First-principles data

HISS predicts that chlorine incorporated in place of oxygen in an amorphous InGaZnO4 network quenched at 270 kelvin per picosecond (original O coordination: 1 Ga at 1.87 Å, 2 Zn at 2.03 and 2.05 Å, 1 In at 2.26 Å, electron chemical potential at the CBM, referred to half a molecule each of Cl2 and O2) (remark: a learned potential made the glass; not checked against measurements; one site in one model; includes a lasting rearrangement of the glass) has an energy required to form the defect in charge state +1 of 2.61 eV and an energy required to form the defect in charge state -1 of 2.66 eV.

RPBE gives the asymmetric 38.2° tilt grain boundary about [111], (0 1 -1)/(-5 8 -3) in fcc Rh (remark: not checked against measurements) a GBE of 1.42 J m-2.

r2SCAN predicts that interfacial Bi in the Cu(111)/Ta-TaN(0001) coincidence interface (Ta-terminated TaN, WC structure type) (A = 0.66 nm² per solute, coincidence lattice of 4:3 surface meshes, azimuthal rotation 30°, TaN strained by -0.6% and -0.6%) (remark: this method missed its lab check; an idealized interface, with no sites tried inside the TaN; the host has moments that may be an artifact; the conductor would break within itself first) has a Rice-Wang change in work of separation per solute atom, solute on the Cu fracture surface (negative if embrittling) of -2.64 eV and a change in ideal work of separation per area, solute remaining on the Cu surface of -0.64 J m-2.

r²SCAN with HSE06 band edges gives P on N's site in α-Si3N4 [P31c] (on the 6c site with 3 Si neighbours at a mean 1.73 Å) a no-phonon line energy for hole trapping by the defect in charge state -2 of 4.82 eV, a structural relaxation energy after a defect of charge -2 captures a hole of 1.60 eV, an avg. phonon energy (h⁺ capture at q = -2) of 79 meV, a S (Huang–Rhys, lower bound) for h⁺ capture at q = -2 of 20.3, a classical barrier for nonradiative hole capture in charge state -2 of 1.63 eV and an emission FWHM at 300 K for hole capture in charge state -2 of 0.88 eV.

ωB97M-V//ωB97X-D3(BJ) predicts that the product complex for the gas-phase ligand-exchange reaction Pt(CH2CHCH2)2 + SiH2Cl2 → Pt(CH2CHCH2)Cl + SiH2ClCH2CHCH2 (multiplicity = 1) (remark: not checked against measurements) has an enthalpy at 298 K with respect to the infinitely separated reactants of -41.7 kJ/mol.

a collision-limit estimate on PBE0-D3(BJ) gives the gas-phase reaction RhCp(CO)(py) → RhCp(CO) + pyridine (py: pyridine) (remark: not checked against measurements; a ground state's spin is unsure) a log10 of the upper limit to the high-pressure-limit rate constant (s⁻¹) at 200 °C of 2.4, a log10 of the upper limit to the high-pressure-limit rate constant (s⁻¹) at 300 °C of 5.3 and a log10 of the upper limit to the high-pressure-limit rate constant (s⁻¹) at 400 °C of 7.3.

r²SCAN+rVV10 with HSE06 band edges gives B_i in trigonal tellurium (remark: a lower state may be missing; a further charge may be stable; this method missed its lab check) a highest stable charge q of 1 e and a lowest thermodynamically stable charge state of -1 e.

HSE06 on r²SCAN geometries predicts that a Ga atom (bonded to 4 O; 3.88 Å from the defect) at an O vacancy holding two H (charge 0; as two H on metals; the missing O was bonded to 3 In; nearest metals In at 2.1 Å, In at 2.1 Å, In at 2.1 Å, Ga at 3.2 Å and Zn at 3.7 Å) in amorphous 1:2:1 indium-gallium-zinc oxide (remark: such values missed their lab check; a learned potential made the glass) has a ⁷¹Ga quadrupolar coupling constant C_Q of 16.4 MHz.